{"formula": "KBaTaReO6", "sg": "F-43m, #216", "case": "(1 0 0)-oriented surface", "xc": "r²SCAN", "surface formation energy [J/m^2]": 1.30}
{"formula": "LiAl(SO3)2·10H2O", "sg": "P1", "xc": "r²SCAN+rVV10", "volume [A^3/atom]": 7.7}